formula; case; method; remark; VBM depth below vacuum [eV]
HfSeTe; 2D form; HSEsol; -; 5.08
CrAsS₄; 2D form, biaxial strain ε_∥ = +1.5%; GGA-PBE; not the ground state; 5.72
CuTe₂Cl; 2D form, biaxial strain ε_∥ = +2.4%; GGA-PBEsol; -; 5.21
Sb₂S₃; 2D form, biaxial strain ε_∥ = +1.5%; optB88-vdW; -; 5.68
HfSTe; 2D form, biaxial strain ε_∥ = +1.5%; HSE06@PBE; doubtful; 5.74
ScBiSe2Te; sheet; GGA-PBE; doubtful; 4.92
HfSSe; sheet, -0.8% uniaxial strain along a shortest lattice vector; DFT-LDA; -; 5.80
GaLiCl₄; 2D form; GGA-PBEsol; -; 7.83
MgCl₂; 2D form; HSE; -; 9.23
SnSb₂Se₂Te₂; 2D form, +1.6% uniaxial strain along the shortest lattice vector; RPBE; doubtful; 4.53
Pt₃SnS₂Se₆; 2D form, -1.6% uniaxial strain along the shortest lattice vector; GGA-PBEsol; -; 5.37
BiSbS3; sheet; DFT-LDA; -; 6.01